DFT results

Calculations on Cu_ad on free-standing ML 2H-WS₂ with rev-vdW-DF2 (remark: not checked against measurements) yield a binding energy of the free neutral atom to the sheet (positive if bound) of 1.13 eV.
Calculations on isolated Pd adatom on an unsupported 1T-SnS₂ monolayer with r2SCAN+rVV10 (remark: not checked against measurements) yield a binding energy of the free neutral atom to the sheet (positive if bound) of 3.63 eV.